Calculations on K₂Ca₂CuO₂(CO₃)₂ (No. 69) with DFT (r2SCAN) yield a calculated density of 3.14 g/cm^3, a formation energy ΔEcp relative to the most competing phases of 79 meV atom⁻¹ and an energy of cohesion of 5.23 eV/atom. With r2SCAN+rVV10, we obtain for Lu₂Po₂Se (No. 166) a theoretical smallest valence-to-conduction band separation at the same k-point of 1.18 eV. With DFT-PBE, we obtain for Mo₂FeB (No. 63) a calculated density of 9.01 g/cm^3, a formation energy ΔEcp relative to the most competing phases of 218 meV atom⁻¹, an energy of cohesion of 6.03 eV/atom and a N(EF) of 0.68 per eV per atom. With DFT (r2SCAN), we obtain for Ba₁₁Gd₄O₁₇ (No. 166) a magnetic moment per atom of 0.00 μB/atom. Calculations on NaCaC₈ (No. 65) with r2SCAN+rVV10 yield an average volume per atom of 10.0 A^3/atom. With DFT (r2SCAN), we obtain for Eu₂HF₃ (No. 11) an average volume per atom of 14.7 A^3/atom. With DFT (r2SCAN), we obtain for åkermanite-type Sr₂CuSi₂O₇ a largest atomic magnetic moment of 0.69 Bohr magnetons, a saturation magnetisation μ_0M_s of 0.00 T and an energy by which FM order is favored over the best competing order of -4 meV per magnetic atom. With DFT (r2SCAN), we obtain for MnCu2Be (Fm-3m) a theoretical band gap of 0.00 eV.